DFT results

Within r2SCAN+rVV10, monoclinic ZrO2 (P21/c) with compensating vacancies on 1.56% of the O sites and 6.25 cat.% Al successively filling adjacent cation planes perpendicular to the b axis of the polar phase (stress-free, Zr30Al2O63 cell) is found to have a cell angle beta of 99.2 degrees and a cell volume per cation of 34.86 Å3. Within r2SCAN+rVV10, the P21/c monoclinic phase of ZrO2 with Ge dopants on 3.12% of cation sites and Ti co-dopants on 3.12% (stress-free, one quasi-random Zr30GeTiO64 cell) is found to have a cell angle beta of 99.0 degrees and a cell volume per cation of 34.84 Å3. layer-ordered Si-doped m-HfO2 (P21/c, 12.5% of cations, consecutive cation planes filled in turn normal to the polar phase's a direction) (stress-free, Hf28Si4O64 cell) was studied in r2SCAN+rVV10, where its cell angle beta equals 99.5 degrees and its cell volume per cation equals 33.66 Å3. La:HfO2, monoclinic P21/c, with La on 6.25% of cation sites, compensating V_O on 1.56% and uncompensated V_O on 3.12% of O sites (stress-free, one quasi-random Hf30La2O61 cell) was studied in r2SCAN+rVV10, where its cell angle beta equals 98.4 degrees and its cell volume per cation equals 34.51 Å3. Within r2SCAN+rVV10, monoclinic (P21/c) HfO2 with Sc on 18.8% of the cation sites and compensating vacancies on 4.69% of the O sites (stress-free, one quasi-random Hf26Sc6O61 cell) is found to have a cell angle beta of 99.5 degrees and a cell volume per cation of 34.20 Å3. monoclinic HfO2, space group P21/c (clamped to the polar phase's (011) plane at -1% biaxial strain, in its own lowest orientation) was studied in r2SCAN+rVV10, where its cell angle beta equals 95.5 degrees, its cell volume per cation equals 35.30 Å3 and its mean biaxial stress (tension positive) equals 7.9 GPa. Within r2SCAN+rVV10, yttrium and scandium co-doped monoclinic HfO2 (P21/c) on 6.25% and 6.25% of cation sites respectively, with 3.12% of O sites vacant for charge compensation (stress-free, one quasi-random Hf28Y2Sc2O62 cell) is found to have a cell angle beta of 99.1 degrees and a cell volume per cation of 34.65 Å3. Within r2SCAN+rVV10, Mg-doped monoclinic Hf0.5Zr0.5O2 (P21/c) with Mg on 9.38% of cation sites and charge-compensating vacancies on 4.69% of O sites (stress-free, one quasi-random Zr15Hf14Mg3O61 cell) is found to have a cell angle beta of 99.1 degrees and a cell volume per cation of 34.41 Å3.